Simulation summary

Task: estimate the r2SCAN result for Pr4Pd10In21 (#12).
Answer: abs. cross section per particle volume (small sphere in water, 400–700 nm) 15 μm²/μm³ and abs. cross section per particle volume (small sphere in water, 700–1350 nm) 4.6 μm²/μm³

Q: What does r²SCAN+U+rVV10 give for CsFe2SnBr8 (#1)?
A: The net magnetization is 0.00 μB/atom.

Q: What does r²SCAN+SOC give for CaYNiS3 (#63)?
A: The Ni orbital moment for magnetization along the c axis is 0.107 μB and the orbital magnetic moment of nickel with spins along the b axis is 0.054 μB.

Q: What does r²SCAN+rVV10 give for Cs2SrYbAs2 (P-4m2)?
A: The ΔH_f is -1.01 eV per atom.